When Sb_Se (3-fold site) in rhombohedral Bi2Se3 [#166] (1 in 21) is calculated with rVV10, the computed gap between filled and empty levels is 0.000 eV. When Hg3SSeTe [#44] is calculated with HSE06 hybrid DFT, the computed gap between filled and empty levels is 0.034 eV. When SrNi2Ga2 [#129] is calculated with SevenNet-l3i5 (machine-learned potential), the energy of formation is -0.41 eV/atom. We ran DFT (PBEsol) on the (100) face of CSi7 [#12] (11.2 Å film) and found that its work function is 4.46 eV. We ran MACE-MPA-0 (machine-learned potential) on the (010) face of W7Ag [#65] (11.1 Å film) and found that its surface energy is 2.74 J/m2. We ran r2SCAN+D3(BJ)-ATM on a 2D form of PdSe6I2 [#2] (2 layers) and found that its ionization energy is 5.68 eV. When MnPdTe4 [#10] is calculated with BEEF-vdW, the density of states within about 0.4 eV of the Fermi level is 0.570 states/eV per atom, the spin polarisation near the Fermi level is -18.98 % and the largest spin moment on one atom is 2.751 μB. We ran HSE06 hybrid DFT on La3V2N6 [#139] (remark: doubtful: it includes the strain energy of another functional's geometry) and found that its energy of formation is -1.39 eV/atom. We ran HSE06 hybrid DFT on In substituting for Cd in MgCdZnO3 [C2/m] (25% In) and found that its computed widest gap near the Fermi level is 1.497 eV and its computed gap between filled and empty levels is 0.000 eV. We ran r2SCAN meta-GGA on the (001) face of LaFeF6 [#225] (8.5 Å film) and found that its surface energy is 0.48 J/m2. When a (11-20) film of MgIr2Zn6 (about 7 Å thick ({10-10} on the underlying hexagonal axes), with In for the outermost Zn) is calculated with MS-PBEl, the density of states within about 0.2 eV of the Fermi level is 0.406 states/eV per atom. We ran r2SCAN meta-GGA on RhCo4 [#139] and found that its net moment is 1.69 μB/atom.